Simulation summary

Calculations on Bi2Ga2Ca [R-3m] with r²SCAN+rVV10 yield a ΔE_f of -0.37 eV per atom.

With r²SCAN+rVV10, we obtain for Bi2Ca6AsP [P2_1/c] a ΔE_f of -1.22 eV per atom.

Calculations on Ag3GdCl6 [C2] with r²SCAN+rVV10 yield a ΔE_f of -1.44 eV per atom.

With DFT (r2SCAN), we obtain for FeB2 [Pmmn] a ΔE_f of -0.11 eV per atom.

With DFT (r2SCAN), we obtain for TiFeCo2 [P4/mmm] a ΔE_f of -0.30 eV per atom.

Calculations on Y5Pd2Te2 [Cmce] with r²SCAN+rVV10 yield a ΔE_f of -1.10 eV per atom.

Calculations on CsCm2Br6 [P-31m] with r²SCAN+rVV10 yield a ΔE_f of -1.92 eV per atom.

With DFT (r2SCAN), we obtain for YLaGe [Cm] a ΔE_f of -0.71 eV per atom.

With DFT (r2SCAN), we obtain for Ag2As3Se6 [C2/m] a ΔE_f of -0.08 eV per atom.

Calculations on MoEuO4Cl [P-1] with DFT (r2SCAN) yield a ΔE_f of -2.49 eV per atom.

Calculations on HfSnSb [P4/nmm] with DFT (r2SCAN) yield a ΔE_f of -0.38 eV per atom.

With DFT (r2SCAN), we obtain for ZnCu4Ni3 [C2/m] a ΔE_f of -0.02 eV per atom.